First-principles data

Within RPBE on rescaled r²SCAN geometries, a free-standing 0.51 nm thick (111) film of CoSi in P213 (8 atomic layers, unlike faces with the top one Co-terminated and cut 0.71 Å above the next Si layer) (remark: a lower magnetic state may have been missed; functionals differ widely on its moments) is found to have a maximum magnetic moment per atomic site of 0.84 μB, a lowest site magnetic moment (largest moment taken as positive) of -0.23 μB and a summed site magnetic moments Σm_i per 16-atom cell of 4.79 μB.
A free-standing 0.86 nm diameter [10-10] nanowire of Co in P63/mmc (24 atoms per repeat) was studied in r²SCAN on rescaled PBEsol geometries (remark: a lower magnetic state may have been missed), where its maximum magnetic moment per atomic site equals 2.08 μB, its lowest site magnetic moment (largest moment taken as positive) equals 1.86 μB and its summed site magnetic moments Σm_i per 24-atom cell equals 46.80 μB.
A free-standing 0.21 nm thick (100) film of TiN in Fm3̄m (1 atomic layer) was studied in RPBE on rescaled r²SCAN geometries, where its maximum magnetic moment per atomic site equals 0.73 μB, its lowest site magnetic moment (largest moment taken as positive) equals -0.08 μB and its summed site magnetic moments Σm_i per 2-atom cell equals 0.65 μB.
A free-standing 0.43 nm diameter [100] nanowire of Ru2Si in Pnma (6 atoms per repeat, as Ru4Si2) was studied in PBEsol on rescaled r²SCAN geometries, where its maximum magnetic moment per atomic site equals 0.93 μB, its lowest site magnetic moment (largest moment taken as positive) equals -0.02 μB and its summed site magnetic moments Σm_i per 6-atom cell equals 2.10 μB.
Within RPBE on rescaled r²SCAN geometries, a free-standing 0.47 nm diameter [111] nanowire of W in Im3̄m (3 atoms per repeat) (remark: functionals differ widely on its moments; a lower magnetic state may have been missed) is found to have a maximum magnetic moment per atomic site of 0.00 μB.
Within RPBE on rescaled r²SCAN geometries, a free-standing 0.94 nm thick (110) film of Rh in Fm3̄m (7 atomic layers) (remark: functionals differ widely on its moments) is found to have a maximum magnetic moment per atomic site of 0.00 μB.
A free-standing 0.42 nm thick (0001) film of VSi₂ in P6₂22 (2 atomic layers) was studied in PBEsol on rescaled r²SCAN geometries, where its maximum magnetic moment per atomic site equals 1.23 μB, its lowest site magnetic moment (largest moment taken as positive) equals -1.23 μB and its summed site magnetic moments Σm_i per 6-atom cell equals 0.00 μB.
A free-standing 0.43 nm diameter [100] nanowire of Ir in Fm-3m (4 atoms per repeat) was studied in r²SCAN (remark: magnetic here, unlike the bulk, perhaps spuriously; another spin state competes; a lower magnetic state may have been missed), where its maximum magnetic moment per atomic site equals 1.13 μB and its summed site magnetic moments Σm_i per 4-atom cell equals 4.52 μB.
Within PBEsol on rescaled r²SCAN geometries, a free-standing 1.95 nm thick (100) film of AlIr in Pm3̄m (13 atomic layers, both faces Al-terminated) (remark: the relaxation wasn't fully converged) is found to have a maximum magnetic moment per atomic site of 0.11 μB, a lowest site magnetic moment (largest moment taken as positive) of 0.00 μB and a summed site magnetic moments Σm_i per 13-atom cell of 0.48 μB.
Cleavage through a sheet of interstitial N in the (111) plane of Si in Fd3̄m (1.95 N per nm² or 1 per 4 primitive cells of the plane, neutral cell, cut between atomic planes 2.36 Å apart) was studied in r²SCAN, where its maximum local magnetic moment at a rigid opening of 0.25 Å equals 0.14 μB, its maximum local magnetic moment at a rigid opening of 0.45 Å equals 0.12 μB, its maximum local magnetic moment at a rigid opening of 0.65 Å equals 0.10 μB, its maximum local magnetic moment at a rigid opening of 0.9 Å equals 0.16 μB, its maximum local magnetic moment at a rigid opening of 1.4 Å equals 0.23 μB and its maximum local magnetic moment at a rigid opening of 2.2 Å equals 0.26 μB.
Within PBEsol, cleavage through a sheet of Pd on Fe sites in the (110) plane of Fe in Im3̄m (4.55 Pd per nm² or 1 per 4 primitive cells of the plane, neutral cell, cut between atomic planes 1.97 Å apart) is found to have a maximum local magnetic moment at a rigid opening of 2.2 Å of 2.75 μB and a largest magnetic moment on any atom after complete rigid separation of 2.72 μB.
A free-standing 1.88 nm thick (0001) film of TaN in P-6m2 (13 atomic layers, both faces Ta-terminated) was studied in PBEsol on rescaled r²SCAN geometries (remark: functionals differ widely on its moments), where its maximum magnetic moment per atomic site equals 0.00 μB.